Within PBE+D3(BJ), a 2D slab of Y2C2IBr (Cm) (thickness of 2 layers) is found to have a mean distance to the closest neighbouring atom of 2.208 Å, a thickness between the outermost atoms of 16.93 Å and an average spacing between adjacent layers of 10.11 Å. A sheet of WMoS2Se2 (Cm) (5 layers) was studied in PBE+D3(BJ), where its VBM depth below vacuum equals 4.98 eV. Within PBE, the (001) facet of CrSb2 (Pnnm) (7.8-Å-thick slab) (remark: not the ground state) is found to have a net magnetization of 1.08 μB/atom. The (100) facet of α-MgH2 (13.5-Å-thick slab) was studied in PBE+D3(BJ), where its calculated minimum direct band gap equals 3.651 eV. A neutral antimony vacancy (V_Sb) (site 4 of 5) in BiSb5S4Te5 (P1) (30 atoms per supercell, pure elements as reference) was studied in PET-OMat-S (machine-learned potential) (remark: doubtful: it includes the strain energy of another functional's geometry), where its formation energy equals 1.44 eV. A neutral Hf-on-Ti antisite in a sheet of Hf2TiS6 (36-atom cell) was studied in revPBE, where its E_vac − E_CBM equals 5.30 eV. Experiment gives NiSi (Pnma) a work function of 4.82 eV. Within LDA, the (001) facet of MnP-type NiSi (Pnma) (8.4-Å-thick slab) is found to have a work function of 4.53 eV. MgZn5O6 (P31m) was studied in MACE-MPA-0 (machine-learned potential), where its V/N equals 12.4 Å^3/atom.